DFT results

When Pt3In (space group I4/mmm) (spin polarisation off) is calculated with r2SCAN, the formation energy is -0.4 eV/atom.